PBE+rVV10L gives a (112̄0)-oriented surface of trigonal LaYO₃ (lanthanum yttriate) (P3̄m1) (thickness t = 7.5 Å) a theoretical bandgap of 2.67 eV. r2SCAN+D4 predicts that a 2D sheet of monoclinic AlCl₃ (aluminium trichloride) (C2/m) (1L) (remark: doubtful) has a directional harmonic mean hole mass ⟨1/mh*⟩⁻¹ of 1.914 m_e. HSE06@PBE gives a (110)-oriented surface of 3C-carborundum (6.2 Å slab, dangling bonds saturated with H) a theoretical bandgap of 3.45 eV. In experiments on bulk SiC (cubic, F-43m), the band gap is 2.39 eV (300 K). GGA-PBEsol gives P_Se (site 1 of 3) in monoclinic Pb₂Sn₄S₃Se₃ (Pm) (1 in every 6 substituted) a unit-cell parameter a of 7.166 Å, a lattice constant b of 4.102 Å, a length of lattice vector c of 10.25 Å, an average distance from the impurity site to the 6 nearest atoms of 2.846 Å and a relative change in mean atomic volume of -1.905 %. GGA-PBEsol gives neutral V_Ti (3-fold site) in rhombohedral MnTi₂SnO₆ (R3) (supercell of 40 atoms) a cell spin magnetic moment of 20 μB and a largest atomic spin magnetic moment of 4.373 μB. PBE+D3(BJ) predicts that a 2D sheet of orthorhombic Sb₂Se₃ (diantimony triselenide) (Pnma) (1L) has a me* of 0.14 m_e. PW91 predicts that the (001) surface of rock-salt ScN (Fm-3m) (11.3 Å film) (remark: doubtful: the gap is so narrow that the bands may be crossed or inverted) has a theoretical direct band gap of 0.033 eV. In experiments on bulk ScN (rock-salt, Fm-3m), the smallest direct gap is 2.1 eV. GGA-PBEsol predicts that hexagonal VReB₄ (P6̄m2) has a lowest optical-branch frequency at the BZ center (negative for an imaginary mode) of 212.3 1/cm. r²SCAN predicts that Cd_Ga in a sheet of InGaS₂ (1 in every 9 substituted) has a cell spin magnetic moment of 1 μB and a largest atomic spin magnetic moment of 0.079 μB. HSEsol gives neutral V_Ge (site 4 of 4) in monoclinic SnSi₂Ge₃ (Cm) (supercell of 36 atoms) a largest atomic spin magnetic moment of 0.008 μB. GGA-PBEsol predicts that N substituting for O in HgPbO3 (R-3c) (8.33% N) has a unit-cell parameter a of 5.819 Å, a length of lattice vector c of 14.58 Å, an average distance from the impurity site to the 3 nearest atoms of 2.224 Å and a relative change in mean atomic volume of 0.679 %. GGA-PBEsol predicts that a (111)-oriented film of Ni₃Pd (~8 Å thick, outermost Ni replaced by Au) (remark: doubtful) has a total magnetic moment per atom of 0.30 μB per atom. r²SCAN gives rock-salt lutetium monobismuthide (Fm3̄m) a unit-cell parameter a of 6.206 Å, a ρ_calc of 10.67 g cm⁻³, an average nearest-neighbor distance of 3.103 Å and a minimum atomic pair distance r_min of 3.103 Å. Experimentally, LuBi (Fm-3m) has a = 6.156 Å (NaCl type). MEAM (force field) gives CoNi2 (P-3m1) a lowest optical-branch frequency at the BZ center (negative for an imaginary mode) of 141.5 1/cm. r²SCAN gives a (110)-oriented surface of tetragonal Na₃Cl₂Br (I4/mmm) (thickness t = 5.7 Å) a theoretical bandgap of 5.65 eV. PBE+D3(BJ) gives Sb_Sn (site 4 of 4) in monoclinic Sn₄S₇Se (Pm) (1 in every 8 substituted) a substitution energy E_sub of 0.96 eV.